{"formula": "La2Zn15Al2", "sg": "R-3m, rhombohedral", "xc": "r2SCAN", "volume [Å³/atom]": 16.4}
{"formula": "C13H10N2O2", "sg": "P-1, triclinic", "xc": "r2SCAN+rVV10", "theoretical band gap [eV]": 3.21}
{"formula": "C7H12N2O3", "sg": "P-1, triclinic", "xc": "r2SCAN+rVV10 shifted to the HSE06 gap", "refractive index at long wavelengths": 1.61, "electronic permittivity": 2.59, "refractive index at 589 nm": 1.63, "birefringence at long wavelengths": 0.117, "birefringence at 589 nm": 0.125, "Abbe number": 51}
{"formula": "TaNb4Al", "sg": "C2/m, monoclinic", "xc": "r2SCAN", "resistivity times mean free path along worst axis [×10⁻¹⁶ Ω m²]": 20.5}
{"formula": "Ti3CrCo2", "sg": "P4/mmm, tetragonal", "xc": "r2SCAN", "site moments (Cr) [μB]": -1.90, "site moments (Co) [μB]": 1.27}
{"formula": "FePd2Au", "sg": "P4/mmm, tetragonal", "xc": "r2SCAN", "net magnetic moment [μB/atom]": 0.97}
{"formula": "Zr2PtZn16", "sg": "R3m, rhombohedral", "xc": "r2SCAN", "states at Fermi level with spin-orbit coupling [per eV per atom]": 0.28, "cohesive energy with spin-orbit coupling [eV/atom]": 2.36}
{"formula": "NbPt5Zn4", "sg": "P4/mmm", "xc": "r2SCAN", "width of hyperbolic range [eV]": 0.00, "mean interband ε2 from 800 to 2500 nm": 38}
{"formula": "BaMg3Ag2", "sg": "C2/m, monoclinic", "xc": "r2SCAN", "mean Bader basin volume (Ba) [Å³]": 31.9, "mean Bader basin volume (Mg) [Å³]": 11.7, "mean Bader basin volume (Ag) [Å³]": 45.9}
{"formula": "PrScS3", "sg": "Pnma", "xc": "r2SCAN", "nearest neighbours (Sc–S) [Å]": 2.55, "nearest neighbours (Pr–S) [Å]": 2.85}
{"formula": "Ca2PtZn7", "sg": "P-4m2", "xc": "r2SCAN", "resistivity times mean free path along worst axis [×10⁻¹⁶ Ω m²]": 27.0}
{"formula": "Ti6In2S", "sg": "P-62m, hexagonal", "xc": "r2SCAN", "states at the Fermi level per eV per atom of its element (Ti 3d)": 0.87, "states at the Fermi level per eV per atom of its element (In 5s)": 0.012, "states at the Fermi level per eV per atom of its element (In 5p)": 0.17, "states at the Fermi level per eV per atom of its element (S 3p)": 0.016}
{"formula": "glaserite-type K3TmV2O8", "xc": "r2SCAN", "remark": "4f levels left out", "gap slope with pressure [meV/GPa]": 8.5, "theoretical gap slope with log volume [eV]": -0.43, "theoretical least direct gap slope with log volume [eV]": -0.42, "hydrostatic bulk modulus [GPa]": 50.7}
{"formula": "Rb2Li3GaS4", "sg": "Ibam, orthorhombic", "xc": "r2SCAN", "electron density of states mass [m_e]": 0.43, "effective density of conduction states at 300 K [per cm³]": 7.1e+18, "distance to the next conduction band [eV]": 0.65, "hole mass [m_e]": 1.8, "hole density of states mass [m_e]": 2.6, "effective density of valence states at 300 K [per cm³]": 1.1e+20}
{"formula": "C19H16N4O", "sg": "Cc, monoclinic", "xc": "r2SCAN+rVV10", "electron mass (at 18° from the normal to the bc plane) [m_e]": 15, "electron mass (along b) [m_e]": 19}
{"formula": "CaY2Ag2Al7", "sg": "R-3m, rhombohedral", "xc": "r2SCAN", "formation energy [eV/atom]": -0.47}